tetragonal ordered Hf0.5Zr0.5O2 (I41/a), (110) face, 7.1 Å thick layer by GGA-PBEsol => electron affinity 2.3 eV
monoclinic Cs2 F2 Ga1 H4 Li1 (C2/m) by r²SCAN => volume 16 Å³/atom
tetragonal Cu1 Ge1 Hf1 (I4/mmm), (001) face, 13.3 Å thick layer by revPBE (remark: doubtful: it includes the strain energy of another functional's geometry) => surface energy 1.7 J/m2
rhombohedral Cr1 Na1 Se2 (R-3m), neutral Na vacancy (VNa), 28-atom cell, chemical potentials of the pure elements by LDA (remark: doubtful: it includes the strain energy of another functional's geometry) => formation energy 2.1 eV